Q: What does HISS give for a Ga vacancy with added H near the interface of Al2O3 on GaN(0001) (0.8 Å deep in GaN, interface 1, Ga-face (0001) GaN/Al2O3) (remark: one site in one model; the same calculation in HSE06 missed its lab check)?
A: The transition level above valence band of GaN (-1/-2) is 2.24 eV.